First-principles data

Nb7Ti (space group No. 139) was studied in DFT (PBEsol), where its lowest optical phonon frequency at Γ (imaginary shown as negative) equals 106.1 cm-1.